| Formula | Case | Method | Remark | min. Ir-Ir bond distance [angstrom] | Length of the longest iridium–iridium bond [angstrom] | Surface–adsorbate Ir–C bond length [angstrom] | Ir–Ir bond length to the adsorbate [angstrom] |
|---|---|---|---|---|---|---|---|
| adsorbate-free Ir(111) | surface Ir atom (bonded to 9 Ir, and to C and Ir of the adsorbate; 0.2 Å above the adsorbate-free surface's top heavy atom) beside intact adsorbed (1,5-cyclooctadiene)(ethylcyclopentadienyl)iridium, at a coverage of 0.63/nm² | r2SCAN+rVV10 | partly dissociated, with a bond stretched by over 18% | 2.72 | 2.87 | 2.14 | 2.89 |